Within DFT (r2SCAN), MnRu$_{2}$Rh$_{9}$ (P-1) is found to have a mean Bader charge (Mn) of 0.86 e, a mean Bader charge (Ru) of 0.12 e and a mean Bader charge (Rh) of -0.12 e.

Within DFT (r2SCAN), TlSr2OsO6 (P1) is found to have a mean Bader charge (Tl) of 0.83 e, a mean Bader charge (Sr) of 1.64 e, a mean Bader charge (Os) of 2.67 e and a mean Bader charge (O) of -1.13 e.

Within r2SCAN+rVV10, Rb$_{3}$Pb$_{2}$NpSe$_{6}$ (C2/m) is found to have a mean Bader charge (Rb) of 0.79 e, a mean Bader charge (Pb) of 0.97 e, a mean Bader charge (Np) of 1.91 e and a mean Bader charge (Se) of -1.04 e.

BaZn(SeO$_{4}$)$_{2}$ (R-3) was studied in DFT (r2SCAN), where its mean Bader charge (Ba) equals 1.70 e, its mean Bader charge (Zn) equals 1.48 e, its mean Bader charge (Se) equals 2.94 e and its mean Bader charge (O) equals -1.13 e.

BaRh$_{4}$Sb$_{2}$O$_{12}$ (I4/m) was studied in DFT (r2SCAN), where its mean Bader charge (Ba) equals 1.71 e, its mean Bader charge (Rh) equals 1.41 e, its mean Bader charge (Sb) equals 2.96 e and its mean Bader charge (O) equals -1.10 e.

Within r2SCAN+rVV10, Ag$_{3}$IBr$_{2}$ (Imm2) is found to have a mean Bader charge (Ag) of 0.43 e, a mean Bader charge (I) of -0.32 e and a mean Bader charge (Br) of -0.49 e.

Ca$_{2}$Mg(NO$_{3}$)$_{6}$·12H$_{2}$O (R-3) was studied in r2SCAN+rVV10, where its mean Bader charge (Ca) equals 1.65 e, its mean Bader charge (Mg) equals 1.78 e, its mean Bader charge (N) equals 0.89 e, its mean Bader charge (H) equals 0.64 e and its mean Bader charge (O) equals -0.86 e.

In3PaSn2Te6 (C2/m) was studied in r2SCAN+rVV10, where its mean Bader charge (In) equals 0.53 e, its mean Bader charge (Pa) equals 1.82 e, its mean Bader charge (Sn) equals 0.72 e and its mean Bader charge (Te) equals -0.81 e.

Within r2SCAN+rVV10, MnC₁₂N₄H₈Se₂Cl₂ (P1̄, no. 2) is found to have a mean Bader charge (Mn) of 1.46 e, a mean Bader charge (C) of 0.17 e, a mean Bader charge (N) of -1.21 e, a mean Bader charge (H) of 0.08 e, a mean Bader charge (Se) of 1.10 e and a mean Bader charge (Cl) of -0.74 e.

BaYAuSeS$_{2}$ (Cmcm) was studied in r2SCAN+rVV10, where its mean Bader charge (Ba) equals 1.48 e, its mean Bader charge (Y) equals 2.00 e, its mean Bader charge (Au) equals -0.17 e, its mean Bader charge (Se) equals -1.00 e and its mean Bader charge (S) equals -1.15 e.

Sr4Au2O (I4/mmm) was studied in DFT (r2SCAN), where its mean Bader charge (Sr) equals 1.35 e, its mean Bader charge (Au) equals -1.92 e and its mean Bader charge (O) equals -1.56 e.

Sr$_{2}$CuAg$_{2}$ (C2/m) was studied in DFT (r2SCAN), where its mean Bader charge (Sr) equals 1.33 e, its mean Bader charge (Cu) equals -0.62 e and its mean Bader charge (Ag) equals -1.02 e.

Na$_{4}$Ac$_{3}$ScS$_{8}$ (R-3m) was studied in r2SCAN+rVV10, where its mean Bader charge (Na) equals 0.87 e, its mean Bader charge (Sc) equals 1.92 e, its mean Bader charge (Ac) equals 2.03 e and its mean Bader charge (S) equals -1.43 e.

Within r2SCAN+U+rVV10, KTl$_{2}$TiBr$_{6}$ (P-1) is found to have a mean Bader charge (K) of 0.84 e, a mean Bader charge (Tl) of 0.72 e, a mean Bader charge (Ti) of 1.82 e and a mean Bader charge (Br) of -0.68 e.

AuTe₂Cl (Cmcm) was studied in r2SCAN+rVV10, where its mean Bader charge (Au) equals -0.16 e, its mean Bader charge (Te) equals 0.40 e and its mean Bader charge (Cl) equals -0.65 e.

MoOF (C2/m) was studied in r2SCAN+U+rVV10, where its mean Bader charge (Mo) equals 1.97 e, its mean Bader charge (O) equals -1.19 e and its mean Bader charge (F) equals -0.78 e.

Within r2SCAN+U, double perovskite Sr$_{2}$FeIrO$_{6}$ (C2/m) is found to have a mean Bader charge (Sr) of 1.64 e, a mean Bader charge (Fe) of 1.91 e, a mean Bader charge (Ir) of 2.04 e and a mean Bader charge (O) of -1.20 e.

GdYbSe$_{3}$ (Cmcm) was studied in r2SCAN+rVV10, where its mean Bader charge (Gd) equals 1.86 e, its mean Bader charge (Yb) equals 1.74 e and its mean Bader charge (Se) equals -1.20 e.

Within r2SCAN+U+rVV10, LiTlMnBr$_{4}$ (I-4) is found to have a mean Bader charge (Li) of 0.89 e, a mean Bader charge (Tl) of 0.70 e, a mean Bader charge (Mn) of 1.32 e and a mean Bader charge (Br) of -0.73 e.

C$_{20}$H$_{16}$F$_{8}$I$_{4}$O$_{4}$ (P-1) was studied in r2SCAN+rVV10, where its mean Bader charge (C) equals 0.42 e, its mean Bader charge (H) equals 0.04 e, its mean Bader charge (O) equals -1.13 e, its mean Bader charge (I) equals 0.26 e and its mean Bader charge (F) equals -0.68 e.

Within DFT (r2SCAN), BiTiNbO$_{6}$ (P1) is found to have a mean Bader charge (Bi) of 2.08 e, a mean Bader charge (Ti) of 2.33 e, a mean Bader charge (Nb) of 2.85 e and a mean Bader charge (O) of -1.21 e.

La$_{4}$Co$_{3}$O$_{10}$ (Fmm2) was studied in r2SCAN+U, where its mean Bader charge (La) equals 2.14 e, its mean Bader charge (Co) equals 1.49 e and its mean Bader charge (O) equals -1.30 e.

Au$_{3}$InSn$_{3}$ (R-3) was studied in DFT (r2SCAN), where its mean Bader charge (Au) equals -0.88 e, its mean Bader charge (In) equals 0.66 e and its mean Bader charge (Sn) equals 0.66 e.

Within r2SCAN+U, Sr$_{2}$La$_{2}$MgMnO$_{8}$ (P4/mmm) is found to have a mean Bader charge (Sr) of 1.58 e, a mean Bader charge (La) of 2.10 e, a mean Bader charge (Mg) of 1.73 e, a mean Bader charge (Mn) of 1.98 e and a mean Bader charge (O) of -1.38 e.

FePd$_{5}$S (P4/mmm) was studied in DFT (r2SCAN), where its mean Bader charge (Fe) equals 0.87 e, its mean Bader charge (Pd) equals -0.09 e and its mean Bader charge (S) equals -0.42 e.

Within DFT (r2SCAN), Sr$_{7}$Re$_{4}$O$_{19}$ (C2/m) is found to have a mean Bader charge (Sr) of 1.65 e, a mean Bader charge (Re) of 2.81 e and a mean Bader charge (O) of -1.20 e.

Within DFT (r2SCAN), Sr$_{2}$CuAu$_{6}$Sn (C2/m) is found to have a mean Bader charge (Sr) of 1.51 e, a mean Bader charge (Cu) of 0.22 e, a mean Bader charge (Au) of -0.61 e and a mean Bader charge (Sn) of 0.44 e.

Sc$_{4}$Rh$_{2}$PdGa (R-3m) was studied in DFT (r2SCAN), where its mean Bader charge (Sc) equals 1.56 e, its mean Bader charge (Rh) equals -1.81 e, its mean Bader charge (Pd) equals -1.50 e and its mean Bader charge (Ga) equals -1.13 e.

Te$_{2}$Br (Pnma) was studied in r2SCAN+rVV10, where its mean Bader charge (Te) equals 0.25 e and its mean Bader charge (Br) equals -0.51 e.

La$_{3}$PtIn$_{11}$ (P4/mmm) was studied in DFT (r2SCAN), where its mean Bader charge (La) equals 1.23 e, its mean Bader charge (Pt) equals -1.33 e and its mean Bader charge (In) equals -0.22 e.

Pd$_{3}$Bi$_{2}$As$_{2}$ (P2$_{1}$/c) was studied in DFT (r2SCAN), where its mean Bader charge (Pd) equals -0.30 e, its mean Bader charge (Bi) equals 0.48 e and its mean Bader charge (As) equals -0.03 e.

RbHg$_{2}$I (Cmcm) was studied in r2SCAN+rVV10, where its mean Bader charge (Rb) equals 0.81 e, its mean Bader charge (Hg) equals -0.03 e and its mean Bader charge (I) equals -0.75 e.